Computed values

## tetragonal lithium thallium mercury fluoride Li₂TlHgF₈ [I4̄m2, tetragonal]
r2SCAN results
minimum Li–F interatomic distance: 1.83 Å
minimum Hg–F interatomic distance: 2.11 Å
minimum Tl–F interatomic distance: 2.13 Å

## orthorhombic intermetallic HfTaIr [Pmmn, orthorhombic]
r2SCAN results
DOS(EF): 0.68 per eV per atom